Computed values

DD-RSH-CAM, as a correction to r2SCAN+rVV10 gives the (001) surface of Ba2SrTi2O7 (I4/mmm) an ionisation energy (DD-RSH-CAM) of 4.50 eV and an E_vac − E_CBM (DD-RSH-CAM) of -0.09 eV.